Simulation summary

| Formula | Case | Method | Remark | Stable charge across the gap of 4H-SiC [e] |
|---|---|---|---|---|
| O vacancy with added NH near the interface of SiO2 on the polar faces of 4H-SiC | 0.9 Å into the amorphous SiO2 from interface 1, the Si face (0001) of 4H-SiC against SiO2 | HISS | one site in one model; shallow levels aren't counted | 0.00 |